{"compound": "organosilicate glass (SiCOH) with two methyl groups to three Si (modelled as Si27C18O45H54)", "system": "one NO molecule, at one cell's bottleneck, centred 1.74 Å from the nearest atom of the undisturbed glass, closest contact O to H 2.51 Å, at the transition state", "method": "r2SCAN+rVV10", "remark": "the glass is a bond-switching model; the search can miss sites where the gas takes an electron or reacts; what the saddle joins is unconfirmed; the top is approximate, as no saddle converged", "highest harmonic frequency of the guest (host atoms fixed) [cm-1]": 1970, "2nd largest harmonic wavenumber of the guest species with the host immobilized [cm-1]": 120, "3rd largest harmonic wavenumber of the guest species with the host immobilized [cm-1]": 110, "rigid-host harmonic frequency ω of guest mode 4 (in descending order of frequency) [cm-1]": 80, "rigid-host harmonic frequency ω of guest mode 5 (in descending order of frequency) [cm-1]": 50}
{"compound": "C-type Y2O3", "system": "v_{Y} center, charge +1, spin 1, on the Y site with 6 O at a mean 2.28 Å, about C1 symmetry, nucleus: Y with 6 O at 2.21 to 2.33 Å, 2.28 Å from the atom with the most spin", "method": "HSE", "remark": "the state is in doubt; the isotropic part lacks core polarization", "⁸⁹Y Fermi contact coupling a_iso [MHz]": 3.30, "Y-89 axial HFCC b (A∥ = a_iso + 2b) [MHz]": 0.13}
{"compound": "OH-terminated α-cristobalite SiO2(101), 4.9 single SiOH/nm²", "system": "reaction O-H* + ZrCp(NMe2)3 → O-Zr(C5H5)(NMe2)2* + HNMe2 (first ligand exchange), 1.63 nm² slab cell", "method": "r2SCAN+rVV10", "remark": "this method missed its lab check on barriers; a barrierless path may exist; a higher saddle may lie on the way; the saddle covers only a later part of the step", "E_a (relative to the path's starting point) [eV]": 0.21, "transition-state energy relative to the separated reactants [eV]": -1.15, "backward barrier from the adsorbed products [eV]": 0.35, "effective energy barrier including the desorption step (largest climb from any state to any later state) [eV]": 0.21}
{"compound": "a-InGaO (In:Ga = 3:1)", "system": "Ga atom (bonded to 4 O; 2.84 Å from the defect) at an O vacancy holding two H (charge +2; as one H on metal and a hydroxyl; the missing O was bonded to 1 In and 2 Ga; nearest metals In at 1.8 Å, Ga at 1.8 Å, Ga at 2.7 Å, Ga at 2.9 Å and Ga at 3.5 Å)", "method": "LAK on r2SCAN geometries", "remark": "such values missed their lab check; a learned potential made the glass", "C_Q(⁷¹Ga) [MHz]": 11.8}
{"compound": "unsupported (110) thin film of fluorite-structured CeO2 (Fm-3m) with 8 cation layers", "system": "in-plane lattice constants optimized, areas taken before relaxation, unpassivated", "method": "PBEsol on r2SCAN+rVV10 geometries", "remark": "not checked against measurements", "specific surface energy (mean of both faces) [J/m2]": 1.10, "energy relative to the bulk cubic (fluorite, Fm-3m) phase [meV per cation]": 357.7, "absolute vacuum-level difference between the two surfaces [eV]": 0.00}
{"compound": "ZrSiO4", "space_group": "I41/amd", "system": "vacancy of Zr, charge +1, spin 1/2, about C1 symmetry, nucleus: Zr with 8 O at 2.00 to 2.38 Å, 2.38 Å from the atom with the most spin", "method": "HSE", "remark": "the state is in doubt; the isotropic part is numerically unsure by about 3 MHz; the isotropic part lacks core polarization", "isotropic ⁹¹Zr HFCC [MHz]": 7.25}
{"compound": "intact Hf–O bond near the amorphous HfO2/amorphous In2O3 interface", "system": "2.0 Å into the amorphous HfO2 from interface 1, total charge 0, reaction: Hf-O + H2 → Hf-H + H-O", "method": "r²SCAN", "remark": "one path at one site in one model; an end point may not be fully relaxed; not checked against measurements", "energy of the reaction-path starting point relative to the neutral site and H2 at infinite separation [eV]": 0.49, "saddle-point energy relative to the neutral site and H2 at infinite separation [eV]": 1.84}
{"compound": "Mo(NH2)(HI) adsorbed on Mo/N-terminated β-Mo2N(001)", "method": "optB88-vdW//rev-vdW-DF2", "remark": "the same calculation in rev-vdW-DF2 missed its lab check", "E_f (vs. Mo(s), HI(g), NH3(g), H2(g)) [eV]": -0.63}
{"compound": "wurtzite ZnO with Be on 16.7% of the cation sites", "system": "stress-free, one quasi-random Zn40Be8O48 cell, single domain", "method": "GGA-PBEsol", "remark": "not checked against measurements", "elastic constant C11 [GPa]": 222, "elastic constant C12 [GPa]": 124, "elastic constant C13 [GPa]": 110, "elastic constant C33 [GPa]": 238, "elastic constant C44 [GPa]": 45}
{"compound": "an O vacancy in amorphous In-Zn oxide (In:Zn = 1:5)", "system": "mean over samples", "method": "HISS + transition-state theory with r2SCAN prefactors", "remark": "a learned potential made the glass; not checked against measurements", "log10 D (cm²/s) at 100 °C, q = +2": -20.8, "log10 D (cm²/s) at 200 °C, q = +2": -16.6, "log10 D (cm²/s) at 300 °C, q = +2": -13.8, "log10 D (cm²/s) at 400 °C, q = +2": -11.9}
{"compound": "gaseous Ge(CH2Ph)Cl3", "system": "name: (benzyl)trichlorogermane", "method": "ωB97M-V//ωB97X-D3(BJ)", "Cl 3p component of the MO hosting the attached electron after geometry relaxation of the anion [%]": 40, "Ge 4s component of the MO hosting the attached electron after geometry relaxation of the anion [%]": 25, "Ge 4p component of the MO hosting the attached electron after geometry relaxation of the anion [%]": 22, "C 2p component of the MO hosting the attached electron after geometry relaxation of the anion [%]": 8, "r.m.s. radius of the attached electron's orbital in the geometry-optimised anion [Å]": 2.2}
{"compound": "gas-phase dissociative ionization e⁻ + Ir(CO)(CNMe) → Ir(CNMe) + CO⁺ + 2 e⁻", "system": "CNMe: methyl isocyanide", "method": "r2SCAN-D4//ωB97X-D3(BJ)", "remark": "not checked against measurements", "thermochemical threshold E_th(0 K) [eV]": 16.37}
{"compound": "free pair of neutral aluminum and lanthanum atoms", "system": "for the lowest state found, signed by the polarity of the lanthanum end", "method": "scalar-relativistic r2SCAN", "dipole moment μ at an interatomic distance of 0.6 Å [D]": 3.09, "dipole moment μ at an interatomic distance of 0.7 Å [D]": 3.63, "dipole moment μ at an interatomic distance of 0.8 Å [D]": 5.08, "dipole moment μ at an interatomic distance of 0.9 Å [D]": 5.85, "dipole moment μ at an interatomic distance of 1 Å [D]": 5.80, "dipole moment μ at an interatomic distance of 1.1 Å [D]": 5.04}
{"compound": "additional copper atom in the amorphous Ta2O5 matrix", "system": "averaged over the lowest-energy site in each cell", "method": "r²SCAN", "remark": "not checked against measurements; a learned potential made the glass", "E(+2/+1) - E_VBM [eV]": 1.89}
{"compound": "RhSi (101)", "space_group": "Pnma, No. 62", "system": "outer planes as cut: Si/Si/Rh2/Rh2 at depths of 0.0/0.5/0.7/2.4 Å, axes: 5.6 × 3.1 × 6.4 Å", "method": "optB88-vdW//rev-vdW-DF2", "remark": "not checked against measurements", "work function Φ [eV]": 5.16}
{"compound": "wurtzite CuBr, 180° domain wall, (31-40) wall plane", "system": "kinked IDB*, kink spacing 3½ cells, migrating by kink motion", "method": "r2SCAN+rVV10", "mean bond distance around Cu atoms in the domain interior [Å]": 2.432, "avg. Cu bond length, DW region [Å]": 2.458, "average Cu bond length at the saddle point of domain-wall motion [Å]": 2.466}
{"compound": "ZrCl4* on bixbyite In2O3(111) fluorinated with 3.4 bridging F per nm²", "system": "molecular adsorption, coverage 0.56 nm⁻²", "method": "ωB97M-V//r2SCAN+rVV10", "remark": "not checked against measurements; a bond of the surface opens", "adsorption energy, negative when adsorption is favourable [eV]": -2.87}
{"compound": "single Ir adatom on the Ir_0.75Zn_0.25 surface alloy on Ir(111) (alloyed in the top layer only)", "method": "r2SCAN+rVV10", "remark": "the added element's arrangement is assumed", "shortest adatom–Ir bond length at the saddle point of the hop with the lowest activation energy [Å]": 2.35, "z_TS − z_top(clean) for the lowest-barrier hop [Å]": 1.53, "net atomic charge from Bader analysis at the saddle of the easiest hop [e]": -0.21, "absolute value of the Hirshfeld-projected spin moment on the adatom, easiest-hop TS [μ_B]": 0.78}
{"compound": "bare Mo(110) substrate", "system": "ordered monolayer of the thiol C12H10S (R-SH → RS* + ½ H2, R = biphenyl-4-yl), coverage 4.77 molecules nm⁻², 2 per surface cell", "method": "r2SCAN+rVV10 on rev-vdW-DF2 geometries", "remark": "not checked against measurements", "monolayer formation energy per molecule from the uncoated substrate and the vapor (negative values favorable) [eV]": -3.40, "bare-surface work function Φ_0 [eV]": 4.76}
{"compound": "clean tungsten (110) surface", "system": "reaction [S]* + Hf(OiPr)4 → OiPr* + [S]Hf(OiPr)3 (Hf(OiPr)4 = tetraisopropoxohafnium) at a full inhibitor layer of butanethiol (bound by BuSH → C4H9* + S* + ½ H2; 2.7 per nm²), less one molecule per cell,, in-plane cell area 1.48 nm², pressure of the gas 10 Pa", "method": "transition-state theory on r2SCAN+rVV10", "remark": "not checked against measurements; no saddle was found; the products lie above the transition state; with estimated vibrations", "log10 of the site-normalized net reaction rate in s⁻¹ at 150 °C, with competing channels neglected": -51.3, "log10 of the site-normalized net reaction rate in s⁻¹ at 250 °C, with competing channels neglected": -37.5, "log10 of the site-normalized net reaction rate in s⁻¹ at 350 °C, with competing channels neglected": -29.1}
{"compound": "InP", "system": "Li_{In} center, charge state -2, free-carrier scattering neglected, defect concentration 1 × 10²⁰ cm⁻³, T = 300 K, RTA", "method": "r2SCAN + T-matrix and Boltzmann transport", "remark": "this method missed its lab check on dopants that give free carriers; the defect's scattering is probably a little low; the change in the bonds probably reaches beyond the atoms calculated", "phonon frequency f_50 at 50% of the accumulated κ_ph [THz]": 1.1, "phonon MFP at 50% thermal conductivity accumulation [nm]": 470}
{"compound": "YPd2Si", "space_group": "Pnma, No. 62", "system": "r2SCAN-relaxed structure, c < b < a", "method": "r2SCAN + Boltzmann transport with a constant mean free path", "remark": "this method missed its lab check; the bands' parts of the mean Hall coefficient nearly cancel, so unequal scattering could change even its sign; so anisotropic that a polycrystal's value can lie far from the mean", "ordinary R_H at 295 K (H ∥ a, low-field limit, negative if electron-like) [×10⁻¹⁰ m³/C]": -2.92, "weak-field ordinary Hall coefficient at 295 K with the magnetic field along the b axis [×10⁻¹⁰ m³/C]": 2.58, "295 K low-field ordinary Hall coefficient (B along c, electrons negative, holes positive) [×10⁻¹⁰ m³/C]": -7.87, "direction-averaged ordinary low-field Hall coefficient R_H at 295 K (negative for electrons) [×10⁻¹⁰ m³/C]": -2.73}
{"compound": "amorphous InGaZnO4", "system": "O atom (neighbours Ga at 1.83 Å (which has 4 O), Zn at 1.97 Å (4 O), Zn at 2.04 Å (4 O), In at 2.41 Å (5 O); 2.52 Å from the defect) at interstitial H (charge -1; as H on metal; nearest metals In at 1.9 Å, Zn at 2.1 Å, Ga at 2.1 Å, Zn at 2.3 Å and In at 3.1 Å)", "method": "r²SCAN", "remark": "such values missed their lab check; a learned potential made the glass; usually not the lowest form at this charge", "C_Q(¹⁷O) [MHz]": -3.24, "asymmetry η_Q of the quadrupole coupling tensor": 0.80}
{"compound": "SrTl", "space_group": "Pm-3m, No. 221", "system": "r2SCAN-relaxed structure", "method": "LAK", "average Fermi velocity [×10⁵ m/s]": 9.50}